First-principles data

BEEF-vdW predicts that a (001) slab of intermetallic PdAg2 (Pnma) (4.5-Å-thick slab) (remark: doubtful: it includes the strain energy of another functional's geometry) has a surface energy of 0.94 J/m2.

PBEsol gives a (010) slab of CuGe2As3 (Cc) (5.9-Å-thick slab) a surface energy of 0.74 J/m2.

PET-OMat-S (machine-learned potential) gives the (11-20) surface of CsCaInBr6 (P312) (10.8 Å film) a surface energy of 0.11 J/m2.

PET-OMat-S (machine-learned potential) predicts that a (10-10) slab of intermetallic Ru2RhAl3 (P-3m1) (14.6-Å-thick slab) has a surface energy of 2.50 J/m2.

PBEsol predicts that a (001) slab of lanthanum chromium oxide La2CrO6 (C2/c) (16.0-Å-thick slab) has a surface energy of 0.64 J/m2.

PBEsol gives a (010) slab of Cu2GeSeTe2 (Imm2) (12.3-Å-thick slab) a surface energy of 0.36 J/m2.

vdW-DF2 predicts that a (100) slab of CuAl2AsSe2 (I-4m2) (3.9-Å-thick slab) (remark: doubtful: it includes the strain energy of another functional's geometry) has a surface energy of 0.44 J/m2.

PET-OMat-S (machine-learned potential) predicts that a (010) slab of ordered In0.2Ga0.6Al0.2Sb (Cm) (4.4-Å-thick slab) has a surface energy of 0.37 J/m2.

PET-OMat-S (machine-learned potential) predicts that the (100) surface of Mg2ScCu (I4/mmm) (11.1 Å film) has a surface energy of 0.98 J/m2.

r²SCAN predicts that a (001) slab of intermetallic RuRh4 (I4/m) (3.8-Å-thick slab) has a surface energy of 2.77 J/m2.

SevenNet-l3i5 (machine-learned potential) gives the (10-10) surface of ScNi2Sb (P63/mmc) (7.2 Å film) a surface energy of 1.53 J/m2.

HSE06 predicts that a (11-20) slab of intermetallic Mg4Pt2PdAg (R-3m) (9.0-Å-thick slab) (remark: doubtful: it includes the strain energy of another functional's geometry) has a surface energy of 1.10 J/m2.